* Cu2Lu2STe3 (space group C2): MACE-MPA-0 (machine-learned potential) VRH shear modulus G 25.18 GPa, Hill-averaged Young's modulus 63.39 GPa, Poisson's ratio from the Hill-averaged bulk and shear moduli 0.259, longitudinal wave velocity of the polycrystalline aggregate 3.252 km/s, polycrystalline transverse sound velocity 1.855 km/s, Debye temperature from elastic wave velocities 209.1 K
* InGaPBi (space group P3m1): GGA-PBEsol VRH shear modulus G 23.96 GPa, Hill-averaged Young's modulus 62.27 GPa, elastic tensor component C11 86.79 GPa, elastic tensor component C12 40.64 GPa, elastic tensor component C13 25.90 GPa, elastic tensor component C33 108.3 GPa
* GaAlBaSiSe6 (space group P1): PET-OMat-S (machine-learned potential) VRH shear modulus G 13.13 GPa, Hill-averaged Young's modulus 32.89 GPa, maximum zone-centre phonon frequency ω_max of the modelled cell 421.1 cm^-1, Poisson's ratio from the Hill-averaged bulk and shear moduli 0.253, longitudinal wave velocity of the polycrystalline aggregate 3.010 km/s, polycrystalline transverse sound velocity 1.731 km/s
* WMo5Nb4Ta2 (space group I4/mmm): PET-OMAD-S (machine-learned potential) VRH shear modulus G 56.66 GPa, Hill-averaged Young's modulus 155.9 GPa, maximum zone-centre phonon frequency ω_max of the modelled cell 243.9 cm^-1, energy of mixing ΔE_mix (reference states: TaNb2Mo3 and TaNb2W3, both in space group P4/mmm) -0.392 meV/atom, Poisson's ratio from the Hill-averaged bulk and shear moduli 0.376, longitudinal wave velocity of the polycrystalline aggregate 4.902 km/s
* SnPb2Mg2S5 (space group R3m): MACE-MPA-0 (machine-learned potential) VRH shear modulus G 27.40 GPa, Hill-averaged Young's modulus 70.81 GPa, elastic tensor component C11 83.66 GPa, elastic tensor component C12 37.36 GPa, elastic tensor component C13 42.57 GPa, elastic tensor component C33 101.8 GPa
* Mg4PbS3Se2 (space group C2/m): PET-OMat-S (machine-learned potential) VRH shear modulus G 33.43 GPa, Hill-averaged Young's modulus 82.61 GPa, Poisson's ratio from the Hill-averaged bulk and shear moduli 0.235, longitudinal wave velocity of the polycrystalline aggregate 4.686 km/s, polycrystalline transverse sound velocity 2.756 km/s, Debye temperature from elastic wave velocities 329.2 K
* AlHf2N MAX phase: MACE-MPA-0 (machine-learned potential) VRH shear modulus G 85.99 GPa, Hill-averaged Young's modulus 216.0 GPa, elastic tensor component C11 255.0 GPa, elastic tensor component C12 78.81 GPa, elastic tensor component C13 106.2 GPa, elastic tensor component C33 237.3 GPa
* Cu2RhMo (space group P4/mmm): PET-MAD-S 1.6 (machine-learned potential) (remark: doubtful: the cell is unstable against strain in DFT) VRH shear modulus G 36.25 GPa, Hill-averaged Young's modulus 102.0 GPa, elastic tensor component C11 240.7 GPa, elastic tensor component C12 221.5 GPa, elastic tensor component C13 145.7 GPa, elastic tensor component C33 190.4 GPa